DFT results

Crystal & Space group & System & Method & Remark & Work function Φ [eV] \\
\hline
Y5PdTe4 & I4/m & (110) surface, 13.4 Å film & r2SCAN+SOC & - & 3.3 \\
lanthanum nickel tin phosphide LaNi2SnP & P4/nmm, tetragonal & (100) surface, 4.3 Å thick layer & LDA & - & 4.1 \\
barium molybdenum selenide BaMo3Se3 & P6_3/m, hexagonal & (10-10) surface, 7.7 Å thick layer & HSE & doubtful & 2.5 \\
Mg6AgAl intermetallic & I4/mmm, tetragonal & (100) surface, 4.5 Å thick layer & r²SCAN & doubtful & 3.8 \\
vanadium tungsten silicide V2WSi6 & C222, orthorhombic & (001) surface, 19.1 Å thick layer & r²SCAN & - & 4.2 \\
Ti2Pt & I4/mmm & (100) surface, 6.3 Å film & HSE & - & 3.6 \\
MgNi3 intermetallic & P6_3/mmc, hexagonal & (0001) surface, 8.2 Å thick layer & HSE & doubtful & 3.9 \\
V4AgTe8 & F-43m & (001) surface, 16.3 Å film & r²SCAN & - & 5.2 \\
PSc5Se4 & I4/m, tetragonal & (100) surface, 8.5 Å thick layer & r²SCAN & - & 2.9 \\
BaAg2Al2 & I4/mmm & (100) surface, 8.9 Å film & mBEEF & - & 3.2 \\
SbP & P-1 & sheet, 2 layers & r2SCAN+D3(BJ) & doubtful & 4.5 \\
BaCu2Al intermetallic & R-3m, rhombohedral & (10-10) surface, 3.7 Å thick layer & HSE & - & 3.5 \\
Ba3Au4Cu2 intermetallic & C2/m, monoclinic & (010) surface, 4.6 Å thick layer & optB88-vdW & - & 2.9 \\
Ca2LaRh intermetallic & Cmcm, orthorhombic & (110) surface, 3.7 Å thick layer & HSE & - & 2.5 \\
lanthanum yttrium copper silicide LaYCu2Si2 & - & slab cut parallel to the (11-20) plane, slab thickness of about 8 Å, indexed in the ordered cell, Cu atoms nearest the surface replaced with Au & HSE & - & 3.6 \\
MgMnRhPt intermetallic & F-43m, cubic & (110) surface, 8.6 Å thick layer & r²SCAN & - & 4.3 \\